DFT results

Crystal, Symmetry, Functional, Remark, Maximum zone-center phonon frequency (no LO-TO splitting) [1/cm]
InGa2AlAs4, P-42m, PBEsol, without LO-TO splitting, 348